Calculated properties

Task: estimate the r2SCAN on HSE06 geometries result for Zn substituting for Al adjacent to the H interstitial (Zn_Al–H_i) in wurtzite aluminum nitride (charge +1, spin 1/2, about Cs symmetry, nucleus: Al with 4 N at 1.87 to 1.90 Å, 1.9 Å from the atom with the most spin, mean of 2 alike) (remark: the isotropic part lacks core polarization).
Answer: isotropic ²⁷Al hyperfine coupling a -19.3 MHz and axial ²⁷Al hyperfine coupling b (A∥ = a + 2b) 0.54 MHz